Relaxed structures from a DFT study of the reaction O-GeH3* + O3 → O-GeH2(OOOH)* (oxidant's insertion; following O-H* + Ge2H6 → O-GeH3* + GeH4; the grafted Ge is bonded to one O of the surface; GeH3 = germyl) on α-cristobalite SiO2(101) with 4.9 single silanols per nm²

They can include metastable forms and reference structures, such as a clean host or a free molecule. Learned potentials proposed many of the starting structures, and made any amorphous part.

A slab (GeH18O67Si32), relaxed in r2SCAN+rVV10 with the first 40 atoms held:
118
Lattice="12.8567 0 0 -2.0524 12.6918 0 0 0 25" pbc="T T F"
H 7.08 2.814 6
H 3.353 5.987 6
H -0.375 9.16 6
H 8.755 12.333 6
H 1.73 0.184 6.474
H 10.859 3.357 6.474
H 7.132 6.53 6.474
H 3.405 9.703 6.474
O 5.86 1.102 7.332
O 2.133 4.275 7.332
O 11.262 7.448 7.332
O 7.535 10.621 7.332
Si 6.589 2.542 7.355
Si 2.862 5.715 7.355
Si -0.866 8.888 7.355
Si 8.264 12.061 7.355
Si 2.254 0.294 7.843
O 9.266 0.518 7.774
Si 11.383 3.467 7.843
O 5.539 3.691 7.774
Si 7.656 6.64 7.843
O 1.812 6.864 7.774
Si 3.929 9.813 7.843
O 10.942 10.037 7.774
O 0 2.816 7.898
O 9.129 5.989 7.898
O 5.402 9.162 7.898
O 1.675 12.335 7.898
Si 5.232 0.017 8.345
O 2.383 1.84 8.29
Si 1.505 3.19 8.345
O 11.512 5.013 8.29
Si 10.634 6.363 8.345
O 7.785 8.186 8.29
Si 6.907 9.536 8.345
O 4.058 11.358 8.29
O 7.806 2.577 8.414
O 4.078 5.75 8.414
O 0.351 8.923 8.414
O 9.48 12.096 8.414
Si 10.775 11.237 8.849
Si 9.108 1.72 8.852
O 10.408 2.677 8.863
Si 5.379 4.893 8.855
O 6.681 5.848 8.863
Si 1.649 8.065 8.853
O 2.952 9.02 8.865
O -0.774 12.187 8.866
O 5.237 0.624 9.845
O 1.531 3.836 9.82
O 10.669 7.007 9.821
O 6.936 10.18 9.822
O 10.527 10.66 10.335
O 8.939 1.153 10.355
O 5.198 4.333 10.361
O 1.453 7.491 10.351
O 0.132 2.126 11.234
O 9.212 5.331 11.218
O 5.475 8.516 11.226
Si 4.61 0.405 11.317
Si 0.874 3.566 11.262
Si 9.996 6.748 11.257
Si 6.271 9.927 11.263
O 1.741 11.698 11.333
O -0.173 4.749 11.603
O 8.971 7.945 11.595
O 5.257 11.133 11.608
O 3.624 1.636 11.666
Si 9.428 1.367 11.886
Si 5.679 4.551 11.894
Si 1.928 7.682 11.887
Si 11.05 10.828 11.856
O -0.342 10.172 11.991
O 10.9 0.759 12.134
O 7.148 3.932 12.141
O 3.408 7.082 12.113
O 9.534 2.932 12.268
O 5.8 6.117 12.272
O 2.028 9.239 12.303
O -1.656 12.384 12.262
O 5.793 0.406 12.421
Si 12.457 1.093 12.375
O 2.036 3.617 12.381
Si 8.697 4.306 12.37
O 11.154 6.757 12.388
Si 4.947 7.484 12.365
O 7.432 9.931 12.388
Si 1.166 10.609 12.385
Si -0.389 5.882 12.742
Si 8.744 9.06 12.749
O 8.377 0.588 12.83
Si 3.362 2.783 12.783
O 0.89 6.868 12.829
O 10.022 10.051 12.838
Si 5.08 12.252 12.767
O 4.628 3.787 12.855
O -0.153 1.774 13.835
O 8.925 5.014 13.824
O 5.125 8.192 13.825
O 1.268 11.236 13.865
H 0.761 1.749 14.157
O 2.972 2.14 14.221
H 9.829 4.966 14.165
O -0.741 5.17 14.166
H 6.026 8.205 14.175
O 8.404 8.325 14.161
H 4.793 10.601 14.243
O 4.932 11.554 14.223
H -0.36 4.301 14.33
H 8.702 7.414 14.264
H 3.599 1.548 14.659
O 6.184 1.883 14.956
H 0.273 9.125 15.18
Ge 1.152 10.348 15.418
O 5.96 0.982 15.8
H 2.569 9.965 15.817
O 4.771 0.536 15.871
H 0.521 11.333 16.386

A slab (GeH18O64Si32), relaxed in r2SCAN+rVV10 with the first 40 atoms held:
115
Lattice="12.8567 0 0 -2.0524 12.6918 0 0 0 25" pbc="T T F"
H 7.08 2.814 6
H 3.353 5.987 6
H -0.375 9.16 6
H 8.755 12.333 6
H 1.73 0.184 6.474
H 10.859 3.357 6.474
H 7.132 6.53 6.474
H 3.405 9.703 6.474
O 5.86 1.102 7.332
O 2.133 4.275 7.332
O 11.262 7.448 7.332
O 7.535 10.621 7.332
Si 6.589 2.542 7.355
Si 2.862 5.715 7.355
Si -0.866 8.888 7.355
Si 8.264 12.061 7.355
Si 2.254 0.294 7.843
O 9.266 0.518 7.774
Si 11.383 3.467 7.843
O 5.539 3.691 7.774
Si 7.656 6.64 7.843
O 1.812 6.864 7.774
Si 3.929 9.813 7.843
O 10.942 10.037 7.774
O 0 2.816 7.898
O 9.129 5.989 7.898
O 5.402 9.162 7.898
O 1.675 12.335 7.898
Si 5.232 0.017 8.345
O 2.383 1.84 8.29
Si 1.505 3.19 8.345
O 11.512 5.013 8.29
Si 10.634 6.363 8.345
O 7.785 8.186 8.29
Si 6.907 9.536 8.345
O 4.058 11.358 8.29
O 7.806 2.577 8.414
O 4.078 5.75 8.414
O 0.351 8.923 8.414
O 9.48 12.096 8.414
Si 9.107 1.719 8.853
O 10.408 2.676 8.863
Si 5.378 4.893 8.854
O 6.68 5.848 8.863
Si 1.65 8.066 8.854
O 2.953 9.02 8.864
Si 10.775 11.238 8.85
O -0.774 12.188 8.865
O 5.257 0.632 9.837
O 1.53 3.828 9.826
O 10.664 7.007 9.821
O 6.927 10.18 9.822
O 10.535 10.665 10.34
O 8.927 1.151 10.354
O 5.19 4.33 10.358
O 1.457 7.5 10.357
O 0.099 2.141 11.239
O 9.201 5.337 11.22
O 5.464 8.52 11.233
Si 4.602 0.401 11.292
Si 0.865 3.568 11.267
Si 9.987 6.753 11.257
Si 6.256 9.935 11.263
O 1.731 11.695 11.284
O 3.602 1.631 11.61
O -0.164 4.767 11.604
O 8.965 7.955 11.591
O 5.244 11.143 11.608
Si 9.4 1.365 11.889
Si 5.664 4.544 11.894
Si 1.92 7.7 11.897
Si 11.041 10.844 11.867
O -0.347 10.203 12.026
O 10.872 0.755 12.139
O 7.136 3.936 12.14
O 3.398 7.103 12.14
O 9.517 2.932 12.265
O 5.776 6.11 12.275
O 2.018 9.258 12.308
O -1.676 12.404 12.269
O 5.758 0.411 12.422
Si 12.425 1.105 12.378
O 2.023 3.597 12.397
Si 8.685 4.309 12.37
O 11.144 6.763 12.388
Si 4.943 7.488 12.375
O 7.418 9.94 12.388
Si 1.17 10.636 12.377
Si -0.395 5.895 12.745
Si 8.732 9.069 12.745
O 8.343 0.592 12.831
Si 3.355 2.751 12.752
O 4.614 3.762 12.843
O 0.876 6.892 12.836
O 10.007 10.061 12.837
Si 5.043 12.255 12.776
O -0.193 1.791 13.839
O 8.914 5.013 13.824
O 5.155 8.191 13.834
O 1.317 11.318 13.831
H 0.715 1.752 14.169
O 3.013 2.03 14.174
H 9.816 4.961 14.17
O -0.746 5.177 14.165
H 6.059 8.167 14.177
O 8.384 8.333 14.156
H 4.939 10.576 14.24
O 4.847 11.535 14.213
H -0.38 4.299 14.32
H 8.713 7.435 14.278
H 3.472 1.205 14.362
H 2.777 9.56 15.253
Ge 1.648 10.563 15.425
H 0.352 9.894 15.864
H 2.019 11.736 16.315

A slab (GeH18O67Si32), relaxed in r2SCAN+rVV10 with the first 40 atoms held:
118
Lattice="12.8567 0 0 -2.0524 12.6918 0 0 0 25" pbc="T T F"
H 7.08 2.814 6
H 3.353 5.987 6
H -0.375 9.16 6
H 8.755 12.333 6
H 1.73 0.184 6.474
H 10.859 3.357 6.474
H 7.132 6.53 6.474
H 3.405 9.703 6.474
O 5.86 1.102 7.332
O 2.133 4.275 7.332
O 11.262 7.448 7.332
O 7.535 10.621 7.332
Si 6.589 2.542 7.355
Si 2.862 5.715 7.355
Si -0.866 8.888 7.355
Si 8.264 12.061 7.355
Si 2.254 0.295 7.843
O 9.267 0.518 7.774
Si 11.383 3.467 7.843
O 5.539 3.691 7.774
Si 7.656 6.64 7.843
O 1.812 6.864 7.774
Si 3.929 9.813 7.843
O 10.941 10.037 7.774
O 0 2.816 7.898
O 9.129 5.989 7.898
O 5.402 9.162 7.898
O 1.675 12.335 7.898
Si 5.232 0.017 8.345
O 2.383 1.84 8.29
Si 1.505 3.19 8.345
O 11.512 5.013 8.29
Si 10.634 6.363 8.345
O 7.785 8.186 8.29
Si 6.907 9.536 8.345
O 4.058 11.358 8.29
O 7.806 2.577 8.414
O 4.078 5.75 8.414
O 0.351 8.923 8.414
O 9.481 12.096 8.414
Si 10.776 11.238 8.847
Si 9.108 1.72 8.854
O 10.408 2.677 8.863
Si 5.378 4.893 8.855
O 6.681 5.848 8.862
Si 1.65 8.064 8.851
O 2.951 9.021 8.864
O -0.773 12.188 8.866
O 5.231 0.64 9.835
O 1.525 3.834 9.821
O 10.672 7.011 9.819
O 6.925 10.182 9.823
O 1.456 7.476 10.343
O 10.538 10.655 10.334
O 8.947 1.15 10.359
O 5.196 4.331 10.359
O 9.233 5.321 11.212
O 5.48 8.51 11.229
Si 4.602 0.427 11.306
O 0.142 2.131 11.259
Si 0.882 3.573 11.272
Si 10.003 6.744 11.255
Si 6.271 9.922 11.27
O 1.765 11.7 11.329
O -0.164 4.758 11.615
O 8.97 7.937 11.592
O 5.254 11.121 11.638
O 3.601 1.64 11.658
Si 9.44 1.359 11.891
Si 5.687 4.541 11.891
Si 1.94 7.678 11.875
Si 11.056 10.825 11.855
O -0.332 10.174 12.01
O 10.913 0.755 12.144
O 7.161 3.928 12.117
O 3.416 7.072 12.106
O 9.539 2.923 12.278
O 5.808 6.107 12.274
O 2.052 9.241 12.258
O -1.645 12.379 12.266
O 5.803 0.458 12.392
Si 12.47 1.091 12.393
O 2.05 3.636 12.382
Si 8.706 4.301 12.364
O 11.16 6.766 12.386
Si 4.954 7.473 12.366
O 7.439 9.928 12.389
Si 1.188 10.601 12.367
Si -0.381 5.897 12.747
Si 8.749 9.051 12.747
O 8.392 0.566 12.834
Si 3.364 2.782 12.793
O 0.896 6.888 12.828
O 10.029 10.042 12.833
Si 5.062 12.276 12.756
O 4.649 3.765 12.854
O 8.924 5.02 13.813
O 5.133 8.184 13.824
O -0.137 1.744 13.862
O 1.316 11.216 13.851
H 0.779 1.749 14.18
O 2.972 2.143 14.221
H 9.816 4.951 14.18
O -0.739 5.21 14.179
H 6.023 8.15 14.2
O 8.419 8.319 14.162
O 4.776 11.61 14.218
H 8.709 7.405 14.262
H 4.826 10.65 14.285
H -0.293 4.389 14.412
H 3.602 1.595 14.722
H 3.33 12.584 15.059
H -1.024 10.994 15.192
Ge 0.482 10.99 15.394
O 4.94 0.597 15.579
H 1.135 9.829 16.118
O 0.817 12.525 16.273
O 2.225 12.546 16.602

A slab (GeH18O67Si32), relaxed in r2SCAN+rVV10 with the first 40 atoms held:
118
Lattice="12.8567 0 0 -2.0524 12.6918 0 0 0 25" pbc="T T F"
H 7.08 2.814 6
H 3.353 5.987 6
H -0.375 9.16 6
H 8.755 12.333 6
H 1.73 0.184 6.474
H 10.859 3.357 6.474
H 7.132 6.53 6.474
H 3.405 9.703 6.474
O 5.86 1.102 7.332
O 2.133 4.275 7.332
O 11.262 7.448 7.332
O 7.535 10.621 7.332
Si 6.589 2.542 7.355
Si 2.862 5.715 7.355
Si -0.866 8.888 7.355
Si 8.264 12.061 7.355
Si 2.254 0.295 7.843
O 9.267 0.518 7.774
Si 11.383 3.467 7.843
O 5.539 3.691 7.774
Si 7.656 6.64 7.843
O 1.812 6.864 7.774
Si 3.929 9.813 7.843
O 10.941 10.037 7.774
O 0 2.816 7.898
O 9.129 5.989 7.898
O 5.402 9.162 7.898
O 1.675 12.335 7.898
Si 5.232 0.017 8.345
O 2.383 1.84 8.29
Si 1.505 3.19 8.345
O 11.512 5.013 8.29
Si 10.634 6.363 8.345
O 7.785 8.186 8.29
Si 6.907 9.536 8.345
O 4.058 11.358 8.29
O 7.806 2.577 8.414
O 4.078 5.75 8.414
O 0.351 8.923 8.414
O 9.481 12.096 8.414
Si 10.773 11.236 8.847
Si 9.109 1.721 8.851
O 10.408 2.678 8.863
Si 5.378 4.893 8.855
O 6.681 5.847 8.863
Si 1.65 8.066 8.855
O 2.953 9.021 8.864
O -0.774 12.184 8.867
O 5.231 0.619 9.85
O 1.53 3.833 9.82
O 10.673 7.01 9.819
O 6.951 10.176 9.821
O 10.498 10.655 10.327
O 8.944 1.152 10.355
O 5.194 4.334 10.361
O 1.463 7.504 10.36
O 0.156 2.108 11.24
O 9.242 5.308 11.205
O 5.496 8.492 11.212
Si 4.606 0.382 11.322
Si 0.891 3.552 11.269
Si 10.009 6.733 11.256
Si 6.288 9.904 11.257
O 1.753 11.665 11.323
O -0.162 4.729 11.619
O 8.97 7.917 11.601
O 5.268 11.107 11.599
O 3.618 1.599 11.702
Si 11.044 10.807 11.839
Si 9.443 1.357 11.884
Si 5.687 4.533 11.894
Si 1.936 7.681 11.899
O -0.348 10.14 11.919
O 10.914 0.748 12.127
O 7.165 3.925 12.111
O 3.421 7.095 12.123
O 9.543 2.918 12.282
O 5.802 6.098 12.288
O 2.025 9.235 12.343
O -1.649 12.359 12.256
O 5.795 0.368 12.425
Si 12.474 1.073 12.376
O 2.062 3.609 12.376
Si 8.71 4.296 12.361
O 11.17 6.749 12.383
Si 4.965 7.474 12.364
O 7.441 9.914 12.391
Si 1.137 10.587 12.365
Si -0.379 5.87 12.749
Si 5.092 12.237 12.741
O 8.39 0.566 12.821
Si 3.374 2.763 12.81
O 0.905 6.853 12.832
Si 8.751 9.037 12.752
O 10.031 10.023 12.832
O 4.655 3.75 12.855
O -0.14 1.743 13.84
O 8.926 5.019 13.809
O 5.177 8.209 13.811
O 1.101 11.237 13.833
H 0.774 1.741 14.162
H 9.818 4.948 14.176
O -0.741 5.178 14.178
H 6.069 8.136 14.179
O 8.403 8.308 14.165
H 5.042 10.533 14.199
O 4.944 11.494 14.194
O 2.969 2.166 14.255
H 8.714 7.402 14.28
H -0.332 4.33 14.379
H 3.565 1.592 14.771
Ge 1.715 11.165 15.473
H 2.939 10.283 15.61
H 4.736 12.644 15.603
O 4.236 0.21 15.68
O 6.451 0.735 16.089
H 0.536 10.871 16.385
O 5.298 0.24 16.703

A slab (GeH18O67Si32), relaxed in r2SCAN+rVV10 with the first 40 atoms held:
118
Lattice="12.8567 0 0 -2.0524 12.6918 0 0 0 25" pbc="T T F"
H 7.08 2.814 6
H 3.353 5.987 6
H -0.375 9.16 6
H 8.755 12.333 6
H 1.73 0.184 6.474
H 10.859 3.357 6.474
H 7.132 6.53 6.474
H 3.405 9.703 6.474
O 5.86 1.102 7.332
O 2.133 4.275 7.332
O 11.262 7.448 7.332
O 7.535 10.621 7.332
Si 6.589 2.542 7.355
Si 2.862 5.715 7.355
Si -0.866 8.888 7.355
Si 8.264 12.061 7.355
Si 2.254 0.295 7.843
O 9.267 0.518 7.774
Si 11.383 3.467 7.843
O 5.539 3.691 7.774
Si 7.656 6.64 7.843
O 1.812 6.864 7.774
Si 3.929 9.813 7.843
O 10.941 10.037 7.774
O 0 2.816 7.898
O 9.129 5.989 7.898
O 5.402 9.162 7.898
O 1.675 12.335 7.898
Si 5.232 0.017 8.345
O 2.383 1.84 8.29
Si 1.505 3.19 8.345
O 11.512 5.013 8.29
Si 10.634 6.363 8.345
O 7.785 8.186 8.29
Si 6.907 9.536 8.345
O 4.058 11.358 8.29
O 7.806 2.577 8.414
O 4.078 5.75 8.414
O 0.351 8.923 8.414
O 9.481 12.096 8.414
Si 9.106 1.72 8.85
Si 10.776 11.24 8.846
O 10.41 2.674 8.863
Si 5.38 4.894 8.85
O 6.681 5.85 8.862
Si 1.649 8.064 8.852
O 2.951 9.021 8.865
O -0.773 12.189 8.868
O 5.233 0.617 9.846
O 1.531 3.811 9.832
O 10.688 7.02 9.814
O 6.929 10.18 9.824
O 8.911 1.152 10.346
O 1.452 7.477 10.345
O 10.536 10.676 10.341
O 5.213 4.32 10.351
O 9.294 5.295 11.193
O 5.477 8.526 11.24
Si 4.636 0.402 11.332
O 0.167 2.115 11.309
Si 0.919 3.551 11.297
Si 10.034 6.731 11.253
Si 6.279 9.932 11.277
O 1.772 11.691 11.377
O -0.126 4.734 11.644
O 8.98 7.9 11.602
O 5.282 11.143 11.644
O 3.636 1.626 11.678
Si 9.45 1.341 11.861
Si 5.741 4.552 11.866
Si 1.96 7.661 11.871
Si 11.06 10.805 11.86
O 10.919 0.69 12.02
O -0.325 10.155 11.987
O 7.211 3.926 12.084
O 3.434 7.041 12.068
O 5.856 6.12 12.228
O 9.596 2.901 12.257
Si 8.76 4.278 12.343
O 2.069 9.224 12.268
O -1.643 12.348 12.341
O 5.828 0.419 12.418
Si 12.445 1.055 12.39
O 2.104 3.614 12.392
O 11.196 6.759 12.379
Si 4.965 7.462 12.355
O 7.457 9.906 12.384
Si 1.188 10.571 12.384
Si 8.755 9.021 12.75
O 8.423 0.587 12.844
Si 3.447 2.797 12.785
O 4.709 3.793 12.846
Si -0.353 5.887 12.758
O 0.927 6.872 12.837
O 10.041 10.006 12.83
Si 5.108 12.272 12.802
O 8.968 4.995 13.795
O 5.085 8.116 13.836
O -0.232 1.738 13.855
O 1.272 11.134 13.9
H 9.863 4.945 14.159
O -0.72 5.207 14.193
H 5.973 8.233 14.195
O 8.442 8.298 14.171
O 3.277 2.178 14.277
H 8.682 7.367 14.251
O 5.004 11.614 14.273
H 2.552 1.539 14.389
H -0.281 4.38 14.417
H 4.471 10.822 14.377
H 0.158 1.203 14.56
H -1.139 10.441 14.847
Ge 0.141 11.149 15.253
O 1.709 0.212 15.406
H 3.95 1.371 15.816
O 3.745 0.652 16.456
H 0.852 10.742 16.518
O 2.36 0.785 16.609

A slab (GeH18O67Si32), relaxed in r2SCAN+rVV10 with the first 40 atoms held:
118
Lattice="12.8567 0 0 -2.0524 12.6918 0 0 0 25" pbc="T T F"
H 7.08 2.814 6
H 3.353 5.987 6
H -0.375 9.16 6
H 8.755 12.333 6
H 1.73 0.184 6.474
H 10.859 3.357 6.474
H 7.132 6.53 6.474
H 3.405 9.703 6.474
O 5.86 1.102 7.332
O 2.133 4.275 7.332
O 11.262 7.448 7.332
O 7.535 10.621 7.332
Si 6.589 2.542 7.355
Si 2.862 5.715 7.355
Si -0.866 8.888 7.355
Si 8.264 12.061 7.355
Si 2.254 0.294 7.843
O 9.266 0.518 7.774
Si 11.383 3.467 7.843
O 5.539 3.691 7.774
Si 7.656 6.64 7.843
O 1.812 6.864 7.774
Si 3.929 9.813 7.843
O 10.942 10.037 7.774
O 0 2.816 7.898
O 9.129 5.989 7.898
O 5.402 9.162 7.898
O 1.675 12.335 7.898
Si 5.232 0.017 8.345
O 2.383 1.84 8.29
Si 1.505 3.19 8.345
O 11.512 5.013 8.29
Si 10.634 6.363 8.345
O 7.785 8.186 8.29
Si 6.907 9.536 8.345
O 4.058 11.358 8.29
O 7.806 2.577 8.414
O 4.078 5.75 8.414
O 0.351 8.923 8.414
O 9.48 12.096 8.414
Si 10.776 11.238 8.847
Si 9.109 1.72 8.855
O 10.408 2.677 8.864
Si 5.378 4.893 8.855
O 6.681 5.848 8.863
Si 1.65 8.064 8.851
O 2.951 9.021 8.865
O -0.774 12.188 8.867
O 5.233 0.642 9.835
O 1.524 3.833 9.821
O 10.671 7.011 9.819
O 6.926 10.183 9.823
O 1.457 7.478 10.344
O 10.537 10.654 10.334
O 8.947 1.149 10.359
O 5.196 4.332 10.36
O 9.233 5.321 11.214
O 5.485 8.508 11.229
Si 4.603 0.427 11.304
O 0.14 2.133 11.262
Si 0.882 3.573 11.273
Si 10.003 6.744 11.257
Si 6.273 9.922 11.27
O 1.766 11.7 11.323
O -0.161 4.76 11.617
O 8.97 7.937 11.594
O 5.253 11.119 11.639
O 3.601 1.639 11.658
Si 9.44 1.357 11.891
Si 5.687 4.54 11.892
Si 1.943 7.679 11.875
Si 11.058 10.825 11.853
O -0.33 10.173 12.005
O 10.913 0.754 12.144
O 7.161 3.927 12.117
O 3.419 7.075 12.107
O 9.539 2.921 12.277
O 5.809 6.106 12.276
O 2.054 9.243 12.259
O -1.644 12.378 12.263
O 5.802 0.457 12.391
Si 12.47 1.09 12.394
O 2.051 3.635 12.384
Si 8.707 4.3 12.365
O 11.161 6.767 12.386
Si 4.957 7.473 12.367
O 7.442 9.932 12.387
Si 1.189 10.603 12.363
Si -0.379 5.899 12.749
Si 8.75 9.054 12.747
O 8.392 0.565 12.834
Si 3.365 2.781 12.793
O 0.898 6.89 12.828
O 10.032 10.041 12.833
Si 5.061 12.275 12.755
O 4.65 3.764 12.854
O 8.924 5.015 13.815
O 5.138 8.185 13.824
O 1.315 11.222 13.845
O -0.138 1.738 13.864
H 0.778 1.745 14.182
O 2.975 2.14 14.222
H 9.815 4.945 14.184
O -0.736 5.217 14.183
H 6.029 8.154 14.197
O 8.414 8.326 14.163
O 4.774 11.612 14.219
H 8.712 7.415 14.272
H 4.82 10.651 14.287
H -0.278 4.407 14.427
H 3.606 1.59 14.72
H 3.341 12.59 15.059
H -1.004 10.956 15.212
Ge 0.504 10.976 15.397
O 4.943 0.6 15.577
H 1.185 9.822 16.107
O 0.829 12.51 16.281
O 2.238 12.543 16.603
